Simulation summary

| formula | space group | case | method | remark | result | measured |
|---|---|---|---|---|---|---|
| NaCl-type YSb | - | H<sub>i</sub> defect | r2SCAN+rVV10 | - | E<sub>b</sub> of one added H atom -1.06 eV; effective volume of one added hydrogen atom -1.4 Å^3; net cell magnetic moment change ΔM for one added H atom 0.00 μB | - |
| Sc<sub>3</sub>LuGd<sub>4</sub>O<sub>12</sub> | P-1 | - | r2SCAN | - | computed band gap 4.1 eV | - |
| V<sub>2</sub>CuO<sub>6</sub> | C2/c | - | r2SCAN+U | - | formation energy of a surface O vacancy 2.47 eV | - |
| Li<sub>4</sub>Fe<sub>4</sub>V<sub>4</sub>O<sub>16</sub>H | P1 | - | r2SCAN+U | the magnetic order is undecided | maximum local magnetic moment 3.42 μB; J<sub>s</sub> 0.04 T; energy of the lowest non-ferromagnetic order relative to the ferromagnetic state -26.1 meV per magnetic atom | - |
| Cd<sub>6</sub>Hg<sub>3</sub>Li<sub>2</sub>GeTe<sub>4</sub>Se<sub>8</sub> | P222 | (013) face | r2SCAN+rVV10 | - | surface energy γ 0.4 J/m² | - |
| LiMg4CoF12 | P21212 | (310) surface | the study of adsorption in HSE06 (starting from r2SCAN's structures) | - | energy of adsorption of CO from the Heyd–Scuseria–Ernzerhof (HSE06) functional -0.52 eV | - |
| open-framework Si (Si24) | - | - | r2SCAN | - | clamped-ion permittivity ε<sub>∞</sub> computed with the r2SCAN functional 11.38 | Si (Fd-3m): electronic permittivity 11.7 (from n squared) |
| MoO<sub>2</sub> | I4<sub>1</sub>/a | - | r2SCAN | - | calculated density 6.46 g cm⁻³; energy above the convex hull of competing phases -53 meV atom⁻¹; E<sub>coh</sub> per atom 5.88 eV/atom; density of states at the Fermi level 0.19 per eV per atom | MoO2 (P21/c): cohesive energy 6.03 eV per atom (atomization enthalpy at 298 K, from measured heats, thermochemical cycle); MoO2 (monoclinic, P21/c): density 6.34 g/cm³ |